Computed values

(100) ordered InP₀.₆Sb₀.₄ surface in Imm2, 8.6 Å film by PBEsol+D3(BJ) => conduction band minimum below the vacuum level 3.71 eV
(010) ordered Sn₀.₅Ge₀.₅O₂ surface in P2₁/c, 9.3 Å film by DFT-PBE => conduction band minimum below the vacuum level 6.72 eV
ordered BiOCl₀.₇₅Br₀.₂₅ in Amm2, two-dimensional structure, 2 layers by PBE+D3 => conduction band minimum below the vacuum level 4.79 eV
(110) zincblende GaP surface in F4̄3m, 7.7 Å film by DFT-PBEsol => conduction band minimum below the vacuum level 4.24 eV [experiment: electron affinity = 3.45 eV (single crystal, (110) face, cleaved surface, approximate preliminary value, photoemission)]
Li2BiNbO6 in R-3, (11-20) surface, 7.9 Å film by HSE06@PBE => conduction band minimum below the vacuum level 5.92 eV
Pb2SnSe2Te in Imm2, (010) surface, 6.2 Å film by AM05 => conduction band minimum below the vacuum level 3.22 eV
(112̄0) ordered Sc₀.₅Al₀.₅N surface in P3m1, 5.0 Å film by DFT-PBE => conduction band minimum below the vacuum level 2.29 eV
ordered W₀.₅Mo₀.₅S₂, two-dimensional structure, under +2% of biaxial strain in its plane by hybrid DFT (HSE06) => conduction band minimum below the vacuum level 4.33 eV
clinopyroxene MgGeO3 in C2/c, (001) surface, 10.2 Å film by DFT-PBEsol => conduction band minimum below the vacuum level 3.88 eV
CdSb in Pbca, (100) surface, 12.8 Å film by DFT (LDA) => conduction band minimum below the vacuum level 4.24 eV
(101̄0) wurtzite InP surface, 3.6 Å film by hybrid DFT (HSE06) => conduction band minimum below the vacuum level 3.15 eV [experiment: InP (cubic, F-43m): electron affinity = 4.38 eV]
SnSSe in C2/m, two-dimensional structure, 1 layer by PBE+D3(BJ) => conduction band minimum below the vacuum level 5.29 eV
(001) LiH surface in Fm3̄m, 16.1 Å film by DFT-PBE => conduction band minimum below the vacuum level 1.72 eV
(112̄0) ordered Cd₀.₅Zn₀.₅Se₀.₅Te₀.₅ surface in P3m1, 8.5 Å film by DFT-PBEsol => conduction band minimum below the vacuum level 3.90 eV
(101̄0) wurtzite AlN surface in P6₃mc, 5.4 Å film by DFT-PBE => conduction band minimum below the vacuum level 3.09 eV [experiment: AlN (wurtzite, P63mc): electron affinity = 1.9 eV (298 K)]
(112̄0) ordered Sn₀.₂₅Si₀.₂₅Ge₀.₅ surface in P3m1, 4.2 Å film, hydrogen-capped by rev-vdW-DF2 => conduction band minimum below the vacuum level 3.13 eV
PbI₂ in Cmce, two-dimensional structure, 1 layer by DFT (LDA) => conduction band minimum below the vacuum level 4.16 eV
WCu₂P₂Cl₂, neutral v_Cl in a sheet, 28-atom cell by r2SCAN+rVV10 (remark: doubtful) => conduction band minimum below the vacuum level 4.59 eV
BiSbS2I2 in Pmn21, sheet, 2 layers by hybrid DFT (HSE06) => conduction band minimum below the vacuum level 3.86 eV
(112̄0) ordered In₀.₅Ga₀.₅Sb₀.₅As₀.₅ surface in P3m1, 6.6 Å film by hybrid DFT (HSE06) => conduction band minimum below the vacuum level 4.12 eV
CaF₂, (111)-oriented film, about 9 Å thick by hybrid DFT (HSE06) => conduction band minimum below the vacuum level 1.05 eV
Ge₂PBr in Pmn2₁, two-dimensional structure, 2 layers by rev-vdW-DF2 => conduction band minimum below the vacuum level 4.51 eV
ordered In₀.₅Ga₀.₅Se in P6₃mc, two-dimensional structure, 1 layer by rSCAN (remark: doubtful) => conduction band minimum below the vacuum level 4.15 eV
Pt₂HfSSe₅ in Cm, two-dimensional structure, 1 layer by PBE+D3(BJ) (remark: doubtful) => conduction band minimum below the vacuum level 4.70 eV